1. a-SiO₂ with 4.1 surface OH sites per nm², band of the O-H stretch of hydrogen-bonded OH bonded to Si (one mode per cell) at the reacting site after the step O-H* + HfCl4 → O-HfCl3* + HCl, 1.5 nm² surface cell: DFT (PBEsol) (remark: one small patch, and a learned potential made the glass; the product may have lower forms) average length of the bonds undergoing the stretching vibration 0.992 Å
2. (2×1) Si(001) with H termination everywhere else, band of the antisymmetric Si-H stretch of SiH3 bonded to Ge (2 modes per cell) at the reacting site after the step SiH3CH3(g) → SiH3* + CH3* (at the two atoms of one dimer (bare Ge and bare Ge)), 2.4 nm² surface cell: r2SCAN+rVV10 (remark: the product may have lower forms) average length of the bonds undergoing the stretching vibration 1.485 Å, longitudinal Cartesian force constant between the bonded atoms 16.7 eV/Å²